Simulation summary

single Ga adatom on the Fe(100) surface; RPBE; distance to the closest Fe atom at the energetically most favorable site 2.51 Å; adatom height at the lowest-energy site, relative to the outermost atom of the clean surface 1.35 Å; QTAIM (Bader) charge at the minimum-energy site -0.17 e; adatom spin moment magnitude (Hirshfeld) at the preferred adsorption site 0.27 μB